First-principles data

Q: What does r²SCAN+U give for CuCoMnO4 [C2221]?
A: The d_NN(Mn–O) is 1.86 angstrom, the d_NN(Co–O) is 1.94 angstrom and the d_NN(Cu–O) is 1.96 angstrom.

Q: What does r²SCAN give for La4AuO7 [C2/m]?
A: The single-crystal elastic constant C44 is 30.7 GPa, the single-crystal elastic constant C55 is 52.6 GPa, the single-crystal elastic constant C66 is 75.8 GPa, the single-crystal elastic constant C15 is -14.2 GPa, the single-crystal elastic constant C25 is -13.7 GPa and the single-crystal elastic constant C35 is 19.8 GPa.